{"formula": "tetragonal LaTaN₂Se", "sg": "P4mm, no. 99", "xc": "DFT (PBEsol)", "electron band mass [m₀]": 0.45}